First-principles data

Task: estimate the r2SCAN result for rhombohedral Y2Pd6B (10-11) [R-3m, no. 166] (9.7 Å thick film).
Answer: electron work function 4.43 eV

Q: What does PBEsol+SOC give for tetragonal CeCd3 [I4/mmm, no. 139]?
A: The magnetization M is 0.20 μB per atom.

Task: estimate the HSE06 result for monoclinic Hf3BSe3 (010) [P21/m, no. 11] (8.9 Å thick film).
Answer: calculated band gap 0.00 eV

Task: estimate the LDA result for trigonal In6N3PAs2 [P3m1, no. 156].
Answer: near-Fermi-level density of states (DOS, window half-width ≈ 0.4 eV) 0.145 states/eV per atom

Q: What does PET-OMat-S (machine-learned potential) give for germanium-site indium in hexagonal LaAuGe [P-6m2, no. 187] (1 out of 12)?
A: The substitution energy E_sub is 0.54 eV.

Q: What does HSE06 give for hexagonal YAg6Al4 [P-6m2, no. 187]?
A: The near-Fermi-level density of states (DOS, window half-width ≈ 0.4 eV) is 0.292 states/eV per atom.

Q: What does MACE-MPA-0 (machine-learned potential) give for tetragonal Pt5Au4 (110) [I4/mmm, no. 139] (12.0 Å thick film)?
A: The surface energy σ is 1.19 J/m2.

Q: What does rVV10 give for a sheet of Au2BrI [P42cm] (1 layer) (remark: doubtful)?
A: The E_vac − E_CBM is 3.34 eV.

Task: estimate the LDA result for tetragonal NbVO5 [P4/nmm, no. 129] (remark: doubtful: it includes the strain energy of another functional's geometry).
Answer: enthalpy of formation -2.83 eV/atom

Q: What does PBEsol give for tetragonal MgLaPt (100) [P4/nmm, no. 129] (8.4 Å thick film)?
A: The surface energy σ is 0.96 J/m2.

Q: What does PBEsol give for orthorhombic Ti3Cr2N5 (001) [Immm, no. 71] (14.6 Å thick film)?
A: The surface energy σ is 2.74 J/m2.

Q: What does r2SCAN give for a neutral Ag-on-Pt antisite in Pt4Ag5 [I4/mmm] (27-atom cell)?
A: The average displacement of first-nearest-neighbor atoms away from the defect site is 0.009 Å and the maximum host-atom displacement is 0.046 Å.